Computed values

| formula | space group | case | theory | remark | E_surf with the bulk solid and H2 molecules as reference states [J m-2] |
|---|---|---|---|---|---|
| trigonal SnSi2Ge3 | P3m1 | (11-20) facet, hydrogen-terminated film, 4.0 Å thick | r²SCAN | - | 0.219 |
| 2H-SiC | P63mc | (10-10) surface, 8.0 Å film, hydrogen-capped | LDA | - | -0.106 |
| diamond-cubic Ge | Fd-3m | (111) surface, 10.0 Å film, hydrogen-capped | PBE | - | 0.274 |
| SnSi3 | Pmma | (001) surface, 11.4 Å film, hydrogen-capped | PBE | doubtful: it includes the strain energy of another functional's geometry | 0.725 |
| diamond (C) | - | (111) facet, hydrogen-terminated film, 14.4 Å thick | AM05 | doubtful: it includes the strain energy of another functional's geometry | -0.772 |
| Si | - | (001) facet, hydrogen-terminated film, 8.2 Å thick | SevenNet-l3i5 (machine-learned potential) | - | 0.464 |
| zinc-blende SiGe | F-43m | (110) surface, 3.9 Å film, hydrogen-capped | PBE | doubtful: it includes the strain energy of another functional's geometry | 0.210 |
| SnGe | F-43m | (110) surface, 8.8 Å film, hydrogen-capped | PBE | - | 0.392 |
| trigonal GeSi2 | P3m1 | (11-20) facet, hydrogen-terminated film, 7.8 Å thick | PET-MAD-S 1.6 (machine-learned potential) | - | 0.287 |
| trigonal Si3GeSn2 | P3m1 | (11-20) facet, hydrogen-terminated film, 4.1 Å thick | SevenNet-0 (machine-learned potential) | - | 0.116 |
| rhombohedral SnGe3 | R3m | (11-20) facet, hydrogen-terminated film, 6.3 Å thick | SevenNet-0 (machine-learned potential) | - | 0.112 |
| rhombohedral SnSiGe2 | R3m | (11-20) facet, hydrogen-terminated film, 8.4 Å thick | MACE-MPA-0 (machine-learned potential) | - | 0.202 |
| trigonal GeSi3 | P3m1 | (11-20) facet, hydrogen-terminated film, 3.9 Å thick | PBEsol | - | 0.211 |
| trigonal SnSi2 | P3m1 | (11-20) facet, hydrogen-terminated film, 6.2 Å thick | r²SCAN+D3(BJ) | doubtful: it includes the strain energy of another functional's geometry | 0.257 |
| Ge3Si | P3m1 | (11-20) surface, 11.9 Å film, hydrogen-capped | PET-MAD-S 1.6 (machine-learned potential) | - | 0.381 |
| trigonal Sn3Ge | P3m1 | (11-20) facet, hydrogen-terminated film, 6.8 Å thick | r²SCAN | - | 0.414 |
| orthorhombic GeSi5 | Imm2 | (100) facet, hydrogen-terminated film, 3.9 Å thick | PBEsol | - | 0.198 |
| monoclinic Sn2SiGe3 | Cm | (010) facet, hydrogen-terminated film, 4.2 Å thick | SevenNet-l3i5 (machine-learned potential) | - | 0.500 |
| rhombohedral SiSn | R-3m | (10-11) facet, hydrogen-terminated film, 10.7 Å thick | PBEsol | - | 0.252 |
| rhombohedral Sn2GeSi | R3m | (11-20) facet, hydrogen-terminated film, 8.5 Å thick | MACE-MPA-0 (machine-learned potential) | - | 0.120 |